Benchmark for YbFe4Sb12 skutterudite

### Debye temperature
| source | value | notes |
|---|---|---|
| DFT-r2SCAN | 304 K | calculated |
| expt. | 190 K | filled skutterudite, polycrystal, calorimetric, fit between 5 and 15 K |

### Band gap
| source | value | notes |
|---|---|---|
| DFT-r2SCAN | 0.00 eV | calculated |
| expt. | 0 eV | filled skutterudite, a metal, no gap |